r2SCAN+rVV10 gives one Ne atom in non-crystalline TiSi2O6 (at rest in the deepest energy well of a single cell, centered 2.75 Å from the closest atom of the undisturbed matrix, with a closest contact of 2.86 Å between Ne and O) (remark: a learned potential made the glass; bonds of the glass change; counted from a lower form of the glass) a harmonic wavenumber of the guest with the glass held still (highest mode) of 120 cm-1, a harmonic wavenumber of the guest with the glass held still (2nd highest mode) of 60 cm-1 and a harmonic wavenumber of the guest with the glass held still (3rd highest mode) of 40 cm-1.

r²SCAN predicts that an O atom (bonded to 2 In and 1 Ga; 3.23 Å from the defect) at an O vacancy (charge +2; the missing O was bonded to 2 In and 2 Zn; nearest metals Zn at 1.8 Å, Zn at 2.0 Å, In at 2.4 Å, In at 2.4 Å and Ga at 3.1 Å) in amorphous phase of In-Ga-Zn-O with 5:1:3 cation stoichiometry (remark: not checked against measurements; a learned potential made the glass; includes a lasting rearrangement of the glass; without the cell's charged background, about 0.2 eV higher per unit of positive charge; with the core hole its sign may differ) has an initial-state O 1s binding-energy shift (relative to its element's mean in the defect-free film) of -0.22 eV and an initial-state O 1s binding-energy shift (relative to the same atom without the defect) of -0.37 eV.